First-principles data

| Compound | Space group | System | Functional | Remark | Result |
|---|---|---|---|---|---|
| Co2Ni6Si3Ge | P3m1 | at 10 GPa | GFN1-xTB (tight binding) | - | V/N 10.7 Å³ per atom |
| LaScO₃ (lanthanum scandate) | I4/mcm | - | SevenNet-0+D3(BJ) (machine-learned potential) | without LO-TO splitting | highest phonon wavenumber at q = 0 (without LO–TO splitting) 722 cm⁻¹ |
| VWN₂ | Pmm2 | biaxially strained by +0.8% in the (001) plane | DFT (PBEsol) | - | a-axis lattice constant 2.767 angstrom; unit-cell parameter b 2.823 angstrom; c lattice constant 4.803 angstrom; density ρ 11.63 g/cc; mean nearest-neighbour distance 2.113 angstrom; distance from vanadium to the closest atom in its first coordination shell 2.106 angstrom |
| CsBa₂AsCl₂ | P-6m2 | under uniaxial strain of +1.5% in the [11-20] direction | DFT (PBE) | - | lowest zone-center optical phonon frequency (negative if imaginary) 22.44 cm⁻¹ |
| Cu₁₂Sn₃Sb | Pmm2 | biaxially strained by -0.75% in the (001) plane | DFT (PBE) | - | average DOS within approximately ±0.4 eV of the Fermi level 0.254 states/eV per atom; average in-plane normal stress (+ tensile, − compressive) -1.216 GPa |
| ordered KSnAs₀.₅Sb₀.₅ | P3m1 | under uniaxial strain of -2% in the [1-100] direction | DFT (PBE) | doubtful: the gap is so narrow that the bands may be inverted | hole effective mass mh* harmonically averaged over directions 0.350 m₀ |
| Ti₂NbMoS₈ | C2/m | biaxially strained by +0.5% in the (100) plane | CHGNet 0.3.0 (machine-learned potential) | - | strain energy per atom 0.211 meV/atom; average in-plane normal stress (+ tensile, − compressive) 0.346 GPa |
| In4PAs2Sb | Cm | - | MACE-MPA-0 (machine-learned potential) | - | V/N 30.3 Å³ per atom |